Calculated properties

r2SCAN meta-GGA run on Pd₄PtSn [Cmmm] finished: colour CIELAB (L*) = 82, colour CIELAB (a*) = 2, colour CIELAB (b*) = 3, colour CIELAB (C*) = 3
r2SCAN meta-GGA run on Sr₂YPd₉ [R3̄m] finished: colour CIELAB (L*) = 80, colour CIELAB (a*) = 0.00, colour CIELAB (b*) = 4, colour CIELAB (C*) = 4
r2SCAN meta-GGA run on Sc₅NiRu₄ [P4/mmm] finished: colour CIELAB (L*) = 69, colour CIELAB (a*) = -4, colour CIELAB (b*) = 0.00, colour CIELAB (C*) = 4
r2SCAN meta-GGA run on MgIn [I4₁/amd] finished: colour CIELAB (L*) = 94, colour CIELAB (a*) = 0.00, colour CIELAB (b*) = -1, colour CIELAB (C*) = 1
r2SCAN meta-GGA run on Ca4AgGa [P4/mmm] finished: colour CIELAB (L*) = 86, colour CIELAB (a*) = -2, colour CIELAB (b*) = 13, colour CIELAB (C*) = 13
r2SCAN meta-GGA run on Th₂ZrB₆C₃ [P6/mmm] finished: colour CIELAB (L*) = 72, colour CIELAB (a*) = 3, colour CIELAB (b*) = 8, colour CIELAB (C*) = 8
r2SCAN meta-GGA run on SrMg₂GeSi [I4mm] finished: colour CIELAB (L*) = 76, colour CIELAB (a*) = -3, colour CIELAB (b*) = 4, colour CIELAB (C*) = 4
r2SCAN meta-GGA run on Ba₂Cu₂Al [Immm] finished: colour CIELAB (L*) = 80, colour CIELAB (a*) = -3, colour CIELAB (b*) = 10, colour CIELAB (C*) = 10